First-principles data

TiMgCsBr$_{6}$ (C2, monoclinic) by r2SCAN+U+rVV10 => magnitude of C$_{Q}$(Mg) 0.436 MHz, highest Mg NQR frequency 0.116 MHz, electric field gradient V$_{zz}$ at Ti 8.74 ×10²¹ V/m², electric field gradient asymmetry η at the titanium nucleus 0.30, magnitude of C$_{Q}$(Ti) 52.2 MHz, highest Ti NQR frequency 11.1 MHz
K2Zr(OH)6 (R-3) by r2SCAN meta-GGA => magnitude of C$_{Q}$(Zr) 8.76 MHz, highest Zr NQR frequency 2.63 MHz, electric field gradient V$_{zz}$ at O 10.5 ×10²¹ V/m², electric field gradient asymmetry η at the oxygen nucleus 0.15, magnitude of C$_{Q}$(O) 6.49 MHz, highest O NQR frequency 1.94 MHz
CsLiSeO$_{3}$·2H$_{2}$O (Cm, monoclinic) by r2SCAN meta-GGA => magnitude of C$_{Q}$(Li) 0.070 MHz, highest Li NQR frequency 0.036 MHz, electric field gradient V$_{zz}$ at Se -34.1 ×10²¹ V/m², electric field gradient asymmetry η at the selenium nucleus 0.02
sodium potassium niobate (Pm, monoclinic) by r2SCAN meta-GGA => magnitude of C$_{Q}$(Na) 0.454 MHz, highest Na NQR frequency 0.227 MHz
Zr5GaSb2 (I4/mcm) by r2SCAN meta-GGA => magnitude of C$_{Q}$(Sb) 162 MHz, highest Sb NQR frequency 43.6 MHz
Tutton salt Rb$_{2}$Mg(SO$_{4}$)$_{2}$·6H$_{2}$O by r2SCAN meta-GGA => magnitude of C$_{Q}$(Mg) 4.68 MHz, highest Mg NQR frequency 1.34 MHz, electric field gradient V$_{zz}$ at S -0.68 ×10²¹ V/m², electric field gradient asymmetry η at the sulfur nucleus 0.66, magnitude of C$_{Q}$(S) 1.14 MHz, highest S NQR frequency 0.611 MHz
Sn$_{2}$Pd$_{2}$Sr (C2/m, monoclinic) by r2SCAN meta-GGA => magnitude of C$_{Q}$(Pd) 89.7 MHz, highest Pd NQR frequency 24.3 MHz, electric field gradient V$_{zz}$ at Sn 15.0 ×10²¹ V/m², electric field gradient asymmetry η at the tin nucleus 0.03
SmAsS (Pnma, orthorhombic) by r2SCAN meta-GGA => magnitude of C$_{Q}$(S) 4.21 MHz, highest S NQR frequency 2.12 MHz